Computed values

r²SCAN+SOC predicts that a substitutional lead impurity at the tin site (Pb_Sn) in Cu1 La8 Sn2 in P-1, no. 2 (1 out of 6) has a DOS near EF (about ±0.4 eV) of 1.060 states/eV per atom.
DFT-r2SCAN gives a neutral niobium-on-tungsten antisite defect (Nb_W) in ordered Ta1.5Nb0.5WRu in Pmm2, no. 25 (32-atom supercell) a DOS near EF (about ±0.4 eV) of 0.504 states/eV per atom.
PBEsol+SOC predicts that a substitutional gallium impurity at the cobalt site (Ga_Co) in C15 TiCo2 in Fd-3m, no. 227 (dopant: Ga, 25%) (remark: doubtful: the average over energy may be far from the value at the Fermi level itself, and can even change the other way) has a DOS near EF (about ±0.4 eV) of 1.280 states/eV per atom.
DFT-PBEsol gives a substitutional lutetium impurity at the niobium site (Lu_Nb) in L12 NbRu3 (1 out of 8) a DOS near EF (about ±0.4 eV) of 1.147 states/eV per atom.